## monoclinic ordered Hg₀.₆Zn₀.₄S₀.₂Te₀.₈ (Cm)
PET-MAD-S 1.6 (machine-learned potential) results
remark: without LO-TO splitting
ω_max(Γ): 283 cm-1